| Formula | Case | Theory | Remark | Quadrupole coupling C_Q of ²H [MHz] | Field-gradient asymmetry η |
|---|---|---|---|---|---|
| amorphous In-Ga-Zn-O (In:Ga:Zn = 1:4:1) | H atom (neighbours Zn at 1.72 Å (which has 3 O), Zn at 1.73 Å (3 O), In at 2.36 Å (5 O); nearest O at 2.63 and 2.69 Å) at an O vacancy holding two H (charge 0; as two H on metals; the missing O was bonded to 1 In, 1 Ga and 2 Zn; nearest metals Zn at 1.9 Å, Zn at 2.0 Å, In at 2.2 Å, Ga at 2.3 Å and Ga at 3.6 Å) | LAK on r2SCAN geometries | such values missed their lab check, which had only other elements; a learned potential made the glass; includes a lasting rearrangement of the glass | -0.041 | 0.53 |
| gallium zinc oxide (amorphous, 2 Ga per 1 Zn) | H atom (of a hydroxyl; nearest O at 0.966 and 2.10 Å; its O has Ga at 1.91 Å (which has 3 O), Zn at 1.98 Å (4 O)) at interstitial H (charge -1; as a hydroxyl; nearest metals Zn at 2.3 Å, Ga at 2.5 Å, Ga at 3.1 Å, Zn at 3.4 Å and Ga at 3.4 Å) | HSE06 on r2SCAN geometries | such values missed their lab check, which had only other elements; a learned potential made the glass; metals trap two of the electrons | 0.301 | 0.06 |